{"compound": "Ru_3/θ-TaN(0001) with 1 ML NH occupying the next N sites", "method": "PBEsol", "remark": "an idealized termination; the same calculation in r2SCAN+rVV10 missed its lab check; reactions weren't searched for, so a lower one may exist", "ΔE (surface-bond-breaking vs lowest-energy intact configuration) [eV]": -2.97}
{"compound": "SiO2(101)-supported Ta_6 (α-cristobalite phase, 2.4 –OSiMe3 and 2.4 –OH per nm² of surface)", "method": "r2SCAN+rVV10", "remark": "this method missed its lab check; reactions weren't searched for, so a lower one may exist", "ΔE (surface-bond-breaking vs lowest-energy intact configuration) [eV]": -5.91}
{"compound": "a 5-atom Ta cluster on β-Si3N4(10-10) with 4.5 NH2 and 4.5 NH per nm²", "method": "r2SCAN+rVV10", "remark": "this method missed its lab check; reactions weren't searched for, so a lower one may exist", "ΔE (surface-bond-breaking vs lowest-energy intact configuration) [eV]": -1.45}
{"compound": "adsorbed Al2 cluster on the basal plane of monolayer 1T-SnS2", "method": "r2SCAN+rVV10", "remark": "this method missed its lab check; reactions weren't searched for, so a lower one may exist", "ΔE (surface-bond-breaking vs lowest-energy intact configuration) [eV]": -1.16}